Calculated properties

Zn₂SnSe₄ [P4̄2m, tetragonal] was studied in r²SCAN+rVV10, where its elastic tensor component C11 equals 65.6 GPa, its elastic tensor component C12 equals 31.2 GPa, its elastic tensor component C13 equals 39.3 GPa, its elastic tensor component C33 equals 68.1 GPa, its elastic tensor component C44 equals 38.7 GPa and its elastic tensor component C66 equals 31.5 GPa.

Ba₆Au₅ [Immm, orthorhombic] was studied in r2SCAN, where its elastic tensor component C44 equals 9.5 GPa, its elastic tensor component C55 equals 18.2 GPa and its elastic tensor component C66 equals 9.6 GPa.

Ba5LaSi6 [Pnma] was studied in r2SCAN, where its elastic tensor component C44 equals 21.6 GPa, its elastic tensor component C55 equals 24.5 GPa and its elastic tensor component C66 equals 24.8 GPa.

Cs₂PSe₅ [P1̄, triclinic] was studied in r²SCAN+rVV10, where its elastic tensor component C11 equals 29.0 GPa, its elastic tensor component C12 equals 6.7 GPa, its elastic tensor component C13 equals 7.2 GPa, its elastic tensor component C22 equals 23.0 GPa, its elastic tensor component C23 equals 11.1 GPa and its elastic tensor component C33 equals 26.3 GPa.

Zr₂S₃ [P2₁/m, monoclinic] was studied in r2SCAN, where its elastic tensor component C44 equals 54.8 GPa, its elastic tensor component C55 equals 41.0 GPa, its elastic tensor component C66 equals 34.1 GPa, its elastic tensor component C15 equals 0.6 GPa, its elastic tensor component C25 equals 11.5 GPa and its elastic tensor component C35 equals 28.1 GPa.

AgVO3 [P21/m] was studied in r2SCAN, where its elastic tensor component C11 equals 106 GPa, its elastic tensor component C12 equals 61.9 GPa, its elastic tensor component C13 equals 34.0 GPa, its elastic tensor component C22 equals 213 GPa, its elastic tensor component C23 equals 53.9 GPa and its elastic tensor component C33 equals 61.3 GPa.

Within r2SCAN, TaRh₄In₃ [P4/mmm, tetragonal] is found to have an elastic tensor component C11 of 235 GPa, an elastic tensor component C12 of 124 GPa, an elastic tensor component C13 of 147 GPa, an elastic tensor component C33 of 233 GPa, an elastic tensor component C44 of 85.8 GPa and an elastic tensor component C66 of 67.0 GPa.

Within r²SCAN+U, Ba₂CoGe₂O₇ [P4̄2₁m, tetragonal] is found to have an elastic tensor component C11 of 126 GPa, an elastic tensor component C12 of 69.3 GPa, an elastic tensor component C13 of 57.5 GPa, an elastic tensor component C33 of 124 GPa, an elastic tensor component C44 of 33.9 GPa and an elastic tensor component C66 of 38.2 GPa.

BaSr₂Si₃O₉ [P1̄, triclinic] was studied in r2SCAN, where its elastic tensor component C44 equals 28.9 GPa, its elastic tensor component C55 equals 30.5 GPa, its elastic tensor component C66 equals 38.9 GPa, its elastic tensor component C14 equals -2.6 GPa, its elastic tensor component C15 equals 0.1 GPa and its elastic tensor component C16 equals -11.2 GPa.

Within r2SCAN, Pt₂Ga₂Bi [I4/mmm, tetragonal] is found to have an elastic tensor component C11 of 146 GPa, an elastic tensor component C12 of 111 GPa, an elastic tensor component C13 of 95.1 GPa, an elastic tensor component C33 of 210 GPa, an elastic tensor component C44 of 46.8 GPa and an elastic tensor component C66 of 29.1 GPa.

La₇Zn₃ [C2/m, monoclinic] was studied in r2SCAN, where its elastic tensor component C46 equals -1.3 GPa.

Within r2SCAN, Co₄Si₅ [P2₁/m, monoclinic] is found to have an elastic tensor component C44 of 146 GPa, an elastic tensor component C55 of 142 GPa, an elastic tensor component C66 of 132 GPa, an elastic tensor component C15 of -10.6 GPa, an elastic tensor component C25 of -3.3 GPa and an elastic tensor component C35 of -3.1 GPa.

Within r2SCAN, SrPdAuGa₂ [P4/nmm, tetragonal] is found to have an elastic tensor component C11 of 122 GPa, an elastic tensor component C12 of 48.6 GPa, an elastic tensor component C13 of 72.2 GPa, an elastic tensor component C33 of 102 GPa, an elastic tensor component C44 of 29.6 GPa and an elastic tensor component C66 of 15.8 GPa.

Co₂F₅ [Cc, monoclinic] was studied in r²SCAN+U, where its elastic tensor component C11 equals 57.5 GPa, its elastic tensor component C12 equals 45.5 GPa, its elastic tensor component C13 equals 40.2 GPa, its elastic tensor component C22 equals 138 GPa, its elastic tensor component C23 equals 59.5 GPa and its elastic tensor component C33 equals 130 GPa.

Within r2SCAN, Mg2RhIn [P63/mmc] is found to have an elastic tensor component C11 of 143 GPa, an elastic tensor component C12 of 97.3 GPa, an elastic tensor component C13 of 41.1 GPa, an elastic tensor component C33 of 125 GPa and an elastic tensor component C44 of 18.5 GPa.

RbCrUO6(NO3) [P21/c] was studied in r2SCAN, where its elastic tensor component C11 equals 22.8 GPa, its elastic tensor component C12 equals 15.9 GPa, its elastic tensor component C13 equals 18.9 GPa, its elastic tensor component C22 equals 36.4 GPa, its elastic tensor component C23 equals 11.6 GPa and its elastic tensor component C33 equals 45.4 GPa.

SrAg₂TiF₈ [P2/m, monoclinic] was studied in r2SCAN, where its elastic tensor component C46 equals -3.9 GPa.

Within r²SCAN+rVV10, BaAu₂GeSe₄ [I222, orthorhombic] is found to have an elastic tensor component C11 of 79.4 GPa, an elastic tensor component C12 of 35.1 GPa, an elastic tensor component C13 of 20.4 GPa, an elastic tensor component C22 of 37.4 GPa, an elastic tensor component C23 of 25.4 GPa and an elastic tensor component C33 of 44.0 GPa.

Within r²SCAN+rVV10, Ba₂InAsO [P2₁/m, monoclinic] is found to have an elastic tensor component C11 of 72.0 GPa, an elastic tensor component C12 of 32.8 GPa, an elastic tensor component C13 of 25.7 GPa, an elastic tensor component C22 of 78.9 GPa, an elastic tensor component C23 of 33.9 GPa and an elastic tensor component C33 of 68.4 GPa.

Within r²SCAN+rVV10, C₁₁H₈Cl₂N₂OS [P1̄, triclinic] is found to have an elastic tensor component C24 of -12.0 GPa, an elastic tensor component C25 of -0.1 GPa, an elastic tensor component C26 of -1.4 GPa, an elastic tensor component C34 of -4.7 GPa, an elastic tensor component C35 of 0.2 GPa and an elastic tensor component C36 of -0.1 GPa.

Within r2SCAN, Ru6ZnSi5 [Immm] is found to have an elastic tensor component C44 of 85.6 GPa, an elastic tensor component C55 of 168 GPa and an elastic tensor component C66 of 94.8 GPa.

Within r2SCAN, LaNi2Al [R-3m] is found to have an elastic tensor component C11 of 163 GPa, an elastic tensor component C12 of 60.6 GPa, an elastic tensor component C13 of 56.8 GPa, an elastic tensor component C33 of 123 GPa, an elastic tensor component C44 of 19.3 GPa and an elastic tensor component C14 of -10.2 GPa.

Within r2SCAN, AgAuSe [C2/m, monoclinic] is found to have an elastic tensor component C44 of 21.6 GPa, an elastic tensor component C55 of 16.8 GPa, an elastic tensor component C66 of 11.1 GPa, an elastic tensor component C15 of -4.6 GPa, an elastic tensor component C25 of -7.6 GPa and an elastic tensor component C35 of -6.6 GPa.

Sc₃HfC₂Se₂ [P3m1, trigonal] was studied in r2SCAN, where its elastic tensor component C11 equals 263 GPa, its elastic tensor component C12 equals 69.1 GPa, its elastic tensor component C13 equals 68.0 GPa, its elastic tensor component C33 equals 264 GPa, its elastic tensor component C44 equals 98.1 GPa and its elastic tensor component C14 equals -1.8 GPa.